Simulation summary

GGA-PBE run on IrCo in P63/mmc, #194, +2.4% biaxial strain in the (0001) plane (remark: not the ground state) finished: net spin moment = 0.92 μB/atom
GGA-PBEsol run on Cd5ZnS5Se in P2, #3, -3% uniaxial strain along [001] finished: calculated band gap = 0.98 eV
GGA-PBEsol run on BaSrFeBiO6 in F-43m, #216, at 4 GPa (remark: not the ground state) finished: unit cell dimension a = 8.104 angstrom, mass density = 7.311 g/cm^3, ⟨dNN⟩ = 2.091 angstrom
GGA-PBE run on BaPbF2Br2 in R-3m, #166, on the lattice of BaPbF2Cl2 finished: ⟨dNN⟩ = 2.860 angstrom, avg. NN distance at the Br site (7 neighbors) = 3.221 angstrom
GGA-PBEsol run on CuFe in P-6m2, #187, -3% biaxial strain in the (10-10) plane, other dimensions held finished: ⟨dNN⟩ = 2.399 angstrom, minimum first-shell distance around Cu = 2.399 angstrom, distance from Cu to its farthest first-shell neighbor = 2.493 angstrom
MACE-MPA-0 (machine-learned potential) run on Pb2Ir2O5 in P4/mmm, #123 (remark: without LO-TO splitting) finished: highest phonon wavenumber at q = 0 (without LO–TO splitting) = 688 cm⁻¹
AM05 run on Sn4Si in R-3m, #166 finished: atomic volume = 32.0 Å³ per atom
PBE+U run on KNa6VO6 in R-3m, #166 finished: net spin moment = 0.00 μB/atom
GGA-PBEsol run on TiMo2 in I4/mmm, #139 (remark: without LO-TO splitting) finished: highest phonon wavenumber at q = 0 (without LO–TO splitting) = 264 cm⁻¹
r²SCAN run on Al2O3 in Pna21, #33 (remark: doubtful) finished: hole effective mass (harmonic mean over directions) = 4.969 m0
GGA-PBE run on In2Ga3N2As3 in Imm2, #44, -1% uniaxial strain along [100] finished: distance from As to its farthest first-shell neighbor = 2.601 angstrom, mean ε_trans = 0.280 %
GGA-PBEsol run on BaSnSbCl in Amm2, #38, on the lattice of PbSnSbCl finished: ⟨dNN⟩ = 2.919 angstrom, avg. NN distance at the Ba site (11 neighbors) = 3.478 angstrom
SevenNet-0 (machine-learned potential) run on CoNi3Si8 in Pm-3m, #221, +1.6% biaxial strain in the (110) plane, other dimensions held finished: elastic strain energy = 6.522 meV atom⁻¹, mean in-plane normal stress in the tension-positive convention = 4.799 GPa
HSEsol run on Mn2Ta2O7 in Fd-3m, #227 (remark: not the ground state) finished: net spin moment = 0.91 μB/atom
GGA-PBEsol run on W3S4Se2, two-dimensional (2D) nanosheet (remark: doubtful) finished: electron effective mass m* = 0.33 m0
MACE-MPA-0 (machine-learned potential) run on KLaBiTaO6 in P4mm, #99 (remark: without LO-TO splitting) finished: highest phonon wavenumber at q = 0 (without LO–TO splitting) = 735 cm⁻¹